DFT results

Formula; Symmetry; Case; Method; Remark; Electron band mass [m0]
ordered NbCoSi₀.₅Ge₀.₅; P4̄m2; uniaxial strain ε = +1.2% along [001]; MS-PBEl; doubtful; 0.26
BiLi₅O₅; C2/m; -; r²SCAN; -; 0.59